Calculated properties

F on O's site next to Hf on La's site in hexagonal La2O3 (space group P-3m1) (charge -1, spin 1/2, on the O site with 6 La at a mean 2.73 Å, about C1 symmetry, nucleus: La with 7 O at 2.32 to 2.73 Å, 3.85 Å from the atom with the most spin) was studied in HSE06 (remark: the cell is far too small for this state; the isotropic part lacks core polarization), where its isotropic hyperfine constant a_iso of ¹³⁹La equals 24.9 MHz and its lanthanum-139 axial hyperfine parameter b (with A∥ = a + 2b) equals -0.41 MHz. Within DD-PBE0 on HSE06 geometries, La on Hf's site next to W on Hf's site in monoclinic HfO2 (space group P21/c) (charge -2, spin 3/2, about C1 symmetry, nucleus: La with 7 O at 2.24 to 2.48 Å, part of the defect, 3.83 Å from the atom with the most spin) (remark: hardly checked against measurements for such a metal; the isotropic part lacks core polarization) is found to have an isotropic hyperfine constant a_iso of ¹³⁹La of 3.47 MHz and a lanthanum-139 axial hyperfine parameter b (with A∥ = a + 2b) of -0.41 MHz. Within PBEsol on HSE06 geometries, the La_Zr–La_Zr complex in zircon (ZrSiO4) (charge +2, spin 2, about C2 symmetry, nucleus: La with 8 O at 2.30 to 2.73 Å, part of the defect, 4.85 Å from the atom with the most spin, mean of 2 alike) (remark: the defect's images may have set the spin's place; the isotropic part lacks core polarization) is found to have an isotropic hyperfine constant a_iso of ¹³⁹La of 0.91 MHz and a lanthanum-139 axial hyperfine parameter b (with A∥ = a + 2b) of -4.51 MHz.